rev-vdW-DF2 with HSE06 band edges run on tetragonal barium titanate (space group #99), Sc incorporated on the Ba sublattice (Sc_{Ba}), atoms exchanged with reservoirs of the pure elements (remark: the perfect host is probably unstable at 0 K; not checked against measurements) finished: ΔHf (EF = E_VBM + Eg/2) = -0.66 eV, stable charge state q at midgap EF = 1 e
hybrid DFT (HSE06) run on ferroelectric LiTaO3 (space group R3c), Nb on Ta's site, with the pure elements as reservoirs (remark: a hybrid suits this metal reservoir poorly; not checked against measurements) finished: ΔHf (EF = E_VBM + Eg/2) = 0.75 eV, stable charge state q at midgap EF = 0.00 e, formation energy in the +3 charge state with the Fermi level at the valence band maximum = -2.20 eV, formation energy in the 0 charge state with the Fermi level at the valence band maximum = 0.75 eV, formation energy in the -1 charge state with the Fermi level at the valence band maximum = 5.61 eV, formation energy in the -2 charge state with the Fermi level at the valence band maximum = 10.90 eV
r2SCAN with HSE06 band edges run on HZO (HfZrO4) (space group #4), K interstitial defect (K_{i}), ordered structure, atoms exchanged with the bulk elements (remark: a lower state may be missing; not checked against measurements) finished: ΔHf (EF = E_VBM + Eg/2) = 5.49 eV, stable charge state q at midgap EF = 1 e
rev-vdW-DF2 with HSE06 band edges run on InAl3As4 (space group #215), Si interstitial defect (Si_{i}), ordered structure, atoms exchanged with the bulk elements (remark: a lower state may be missing; not checked against measurements) finished: ΔHf (EF = E_VBM + Eg/2) = 3.57 eV, stable charge state q at midgap EF = 2 e
hybrid DFT (HSE06) run on MgZn3Se4 (space group #215), Cr incorporated on the Mg sublattice (Cr_{Mg}), ordered structure, atoms exchanged with the bulk elements (remark: a hybrid suits this metal reservoir poorly; not checked against measurements) finished: ΔHf (EF = E_VBM + Eg/2) = 1.67 eV, stable charge state q at midgap EF = 0.00 e, formation energy in the +1 charge state with the Fermi level at the valence band maximum = 1.06 eV, formation energy in the 0 charge state with the Fermi level at the valence band maximum = 1.67 eV, formation energy in the -1 charge state with the Fermi level at the valence band maximum = 4.01 eV
hybrid DFT (HSE06) run on Ge4Se3S (space group #2), Li incorporated on the Ge sublattice (Li_{Ge}), chemically ordered alloy, 2i position bonded to 1 sulfur and 2 selenium atoms at 2.53 Å on average, referenced to the pure elemental phases (remark: not checked against measurements) finished: ΔHf (EF = E_VBM + Eg/2) = -1.81 eV, stable charge state q at midgap EF = -1 e, formation energy in the -1 charge state with the Fermi level at the valence band maximum = -1.08 eV
r2SCAN with HSE06 band edges run on ferroelectric LiNbO3 (space group R3c), Cd on Li's site, with the pure elements as reservoirs (remark: not checked against measurements) finished: ΔHf (EF = E_VBM + Eg/2) = 1.78 eV, stable charge state q at midgap EF = 1 e
hybrid DFT (HSE06) run on stibnite antimony trisulfide (space group #62), Sr incorporated on the Sb sublattice (Sr_{Sb}), at the 4c position, 6 × S at ⟨d⟩ = 2.84 Å, Δμ = 0 for every species exchanged, relative to its elemental phase (remark: not checked against measurements) finished: ΔHf (EF = E_VBM + Eg/2) = -4.01 eV, stable charge state q at midgap EF = -1 e, formation energy in the +1 charge state with the Fermi level at the valence band maximum = -4.10 eV, formation energy in the -1 charge state with the Fermi level at the valence band maximum = -3.09 eV